DFT results

Q: What does r²SCAN+rVV10, harmonic give for GeIr2Se3 (space group P21) (element: Ge)?
A: The root-mean-square displacement of Ge along one axis at 298 K by r2SCAN with dispersion forces is 0.060 Å.